Simulation summary

Formula & Case & Method & Remark & Relative energy ΔE at path coordinate s = 2.42 Å [meV per 5-atom cell] & Relative energy ΔE at path coordinate s = 2.78 Å [meV per 5-atom cell] & Relative energy ΔE at path coordinate s = 3.13 Å [meV per 5-atom cell] & Relative energy ΔE at path coordinate s = 3.42 Å [meV per 5-atom cell] & Relative energy ΔE at path coordinate s = 3.88 Å [meV per 5-atom cell] & Relative energy ΔE at path coordinate s = 4.24 Å [meV per 5-atom cell] \\
\hline
AlInSeTe$_{2}$ monolayer (α-In$_{2}$Se$_{3}$ type, Te-Al-Se-In-Te bottom to top) & polar structure (tetrahedral metal below), homogeneous reversal with the lattice fixed, starting from tetrahedral metal below and octahedral above, s is the all-atom path length & r²SCAN+rVV10 & not checked against measurements & 240.9 & 288.7 & 331.1 & 346.1 & 328.5 & 306.8 \\